* AlNi₇P₂ (I4/mmm): r2SCAN shear modulus 89.3 GPa, Young's modulus 234 GPa, Poisson ratio 0.31, density 7.30 g/cm³, hydrostatic bulk modulus 203 GPa, universal anisotropy index 0.14
* Nb₂PdSn (P2₁/m): r2SCAN shear modulus 48.2 GPa, Young's modulus 130 GPa, Poisson ratio 0.35, density 9.36 g/cm³, hydrostatic bulk modulus 140 GPa, universal anisotropy index 0.49
* Mg₂MoNbO₆ (R3): r2SCAN+U shear modulus 90.4 GPa, Young's modulus 232 GPa, Poisson ratio 0.29, density 4.99 g/cm³, hydrostatic bulk modulus 180 GPa, universal anisotropy index 0.22
* Bi₂MgSn (I-42d): r2SCAN+rVV10 shear modulus 13.4 GPa, Young's modulus 35.7 GPa, Poisson ratio 0.33, density 6.27 g/cm³, hydrostatic bulk modulus 35.6 GPa, universal anisotropy index 0.82
* C14H12O2Se (C2/c): r2SCAN+rVV10 shear modulus 5.0 GPa, Young's modulus 13.3 GPa, Poisson ratio 0.34, density 1.72 g/cm³, hydrostatic bulk modulus 13.4 GPa, universal anisotropy index 2.6
* ordered HfSe₁.₅S₀.₅ (Pmn2₁): r2SCAN+rVV10 shear modulus 21.7 GPa, Young's modulus 53.8 GPa, Poisson ratio 0.24, density 6.96 g/cm³, hydrostatic bulk modulus 27.3 GPa, universal anisotropy index 6.5
* Au₅Cr (C2/m): r2SCAN shear modulus 30.7 GPa, Young's modulus 86.0 GPa, Poisson ratio 0.40, density 16.7 g/cm³, hydrostatic bulk modulus 144 GPa, universal anisotropy index 0.92
* ZrTi2Fe9 (R-3m): r2SCAN shear modulus 91.8 GPa, Young's modulus 230 GPa, Poisson ratio 0.25, density 7.08 g/cm³, hydrostatic bulk modulus 155 GPa, universal anisotropy index 0.12